Computed values

PET-OMat-S (machine-learned potential) gives Na$_{2}$CsSbSe$_{4}$ in I$\bar{4}$2m, no. 121 an atomic volume of 35.3 Å³/atom.